Calculated properties

derived from HSE06, and from the study of doping limits (r²SCAN+rVV10, against HSE06's band edges) predicts that Cs2PtI4 in P4/mmm has an energy difference between the n-type and p-type doping limits of 0.97 eV. derived from HSE06, and from the study of doping limits (r²SCAN, against HSE06's band edges) gives rock-salt TlBr in Fm-3m an energy difference between the n-type and p-type doping limits of 2.72 eV.